Computed values

Calculations on single hydrogen atom at an oxygen vacancy site in amorphous In-Ga-Zn oxide, cation ratio In:Ga:Zn = 4:1:1 (E_F = E_CBM, μ referenced to ½O2 and ½H2) with HSE06 (relaxed in HSE06) (remark: a learned potential made the glass; not checked against measurements; some of its traps are shallow in r2SCAN, and may ionise in a larger cell) yield a SD of E_form over sites (charge state -1) of 0.49 eV. With DFT-r2SCAN, we obtain for F on O's site in amorphous In-Ga-Zn oxide (In:Ga:Zn = 2:1:1) (Fermi level at the conduction band minimum, against ½F2 and ½O2) (remark: a learned potential made the glass; not checked against measurements; some sites trap no further electrons) a SD of E_form over sites (charge state +1) of 0.36 eV. Calculations on chlorine incorporated in place of oxygen in an amorphous oxide of In, Ga and Zn in the atomic ratio 3:1:1 (E_F = E_CBM, μ referenced to ½Cl2 and ½O2) with DD-PBE0 (remark: a learned potential made the glass; not checked against measurements; the sites that gave a value needn't be typical; some sites trap no further electrons; some of its traps are shallow in r2SCAN, and may ionise in a larger cell) yield a SD of E_form over sites (charge state -1) of 0.85 eV. With DFT-HSE06, we obtain for interstitial Cl in amorphous In-Ga-Zn-O with an In:Ga:Zn atomic ratio of 10:1:1 (E_F = E_CBM, μ = ½E(Cl2)) (remark: a learned potential made the glass; not checked against measurements) a SD of E_form over sites (charge state -1) of 0.51 eV. With DD-PBE0, we obtain for an O vacancy in amorphous InGaZnO4 (cooled at 3 K/ps) (Fermi level at the conduction band minimum, against ½O2) (remark: a learned potential made the glass; not checked against measurements; some of its traps are shallow in r2SCAN, and may ionise in a larger cell) a SD of E_form over sites (charge state 0) of 0.42 eV. Calculations on oxygen vacancy in amorphous gallium–zinc oxide (Ga:Zn atomic ratio 2:1) (E_F = E_CBM, μ = ½E(O2)) with DD-PBE0 (remark: a learned potential made the glass; not checked against measurements) yield a SD of E_form over sites (charge state +2) of 0.71 eV and a SD of E_form over sites (charge state 0) of 0.35 eV. Calculations on F on O's site in amorphous In-Ga oxide (In:Ga = 3:1) (Fermi level at the conduction band minimum, against ½F2 and ½O2) with DFT-HSE06 (remark: a learned potential made the glass; not checked against measurements; some sites trap no further electrons; some of its traps are shallow in r2SCAN, and may ionise in a larger cell) yield a SD of E_form over sites (charge state -1) of 0.70 eV. With DFT-HSE06, we obtain for N on O's site in amorphous In-Ga-Zn oxide (In:Ga:Zn = 1:3:2) (Fermi level at the conduction band minimum, against ½N2 and ½O2) (remark: a learned potential made the glass; not checked against measurements, and a related check on crystals missed; a single hole may be bound too weakly) a SD of E_form over sites (charge state 0) of 0.23 eV. Calculations on interstitial H in amorphous In-Ga-Zn-O with an In:Ga:Zn atomic ratio of 2:3:1 (E_F = E_CBM, μ = ½E(H2)) with DFT-HSE06 (remark: a learned potential made the glass; not checked against measurements; some of its traps are shallow in r2SCAN, and may ionise in a larger cell) yield a SD of E_form over sites (charge state -1) of 0.46 eV. With HSE06 (relaxed in HSE06), we obtain for H_O in a-InGaO (In:Ga = 1:5) (E_F = E_CBM, μ referenced to ½O2 and ½H2) (remark: a learned potential made the glass; not checked against measurements) a SD of E_form over sites (charge state +1) of 0.37 eV. Calculations on V_O in amorphous In-Ga-Zn-O (In:Ga:Zn = 3:2:1 at. ratio) (E_F = E_CBM, μ = ½E(O2)) with DD-PBE0 (remark: a learned potential made the glass; not checked against measurements; some of its traps are shallow in r2SCAN, and may ionise in a larger cell) yield a SD of E_form over sites (charge state 0) of 0.40 eV. With HSE06 (relaxed in HSE06), we obtain for V_O in amorphous In-Ga-Zn-O (In:Ga:Zn = 2:1:2 at. ratio) (E_F = E_CBM, μ = ½E(O2)) (remark: a learned potential made the glass; not checked against measurements) a SD of E_form over sites (charge state +2) of 0.65 eV. With HISS, we obtain for a substitutional fluorine impurity (F_O) in amorphous In2O3 (E_F = E_CBM, μ referenced to ½F2 and ½O2) (remark: a learned potential made the glass; not checked against measurements; some sites trap no further electrons) a SD of E_form over sites (charge state +1) of 0.38 eV. With DFT-r2SCAN, we obtain for nitrogen incorporated in place of oxygen in an amorphous oxide of In, Ga and Zn in the atomic ratio 1:1:2 (E_F = E_CBM, μ referenced to ½N2 and ½O2) (remark: a learned potential made the glass; not checked against measurements, and a related check on crystals missed; a single hole may be bound too weakly) a SD of E_form over sites (charge state 0) of 0.18 eV. Calculations on F on O's site in amorphous In-Ga-Zn oxide (In:Ga:Zn = 3:1:2) (Fermi level at the conduction band minimum, against ½F2 and ½O2) with HSE06 (relaxed in HSE06) (remark: a learned potential made the glass; not checked against measurements; some sites trap no further electrons; some of its traps are shallow in r2SCAN, and may ionise in a larger cell) yield a SD of E_form over sites (charge state -1) of 0.63 eV. With DFT-HSE06, we obtain for oxygen vacancy in amorphous indium–zinc oxide (In:Zn atomic ratio 2:1) (E_F = E_CBM, μ = ½E(O2)) (remark: a learned potential made the glass; not checked against measurements; some of its traps are shallow in r2SCAN, and may ionise in a larger cell) a SD of E_form over sites (charge state 0) of 0.42 eV. With HISS, we obtain for N on O's site in amorphous In-Ga-Zn oxide (In:Ga:Zn = 1:4:1) (Fermi level at the conduction band minimum, against ½N2 and ½O2) (remark: a learned potential made the glass; not checked against measurements, and a related check on crystals missed) a SD of E_form over sites (charge state +1) of 0.50 eV and a SD of E_form over sites (charge state -1) of 0.34 eV. Calculations on interstitial Cl in amorphous In-Zn oxide (In:Zn = 1:5) (Fermi level at the conduction band minimum, against ½Cl2) with HISS (remark: a learned potential made the glass; not checked against measurements) yield a SD of E_form over sites (charge state -1) of 0.34 eV.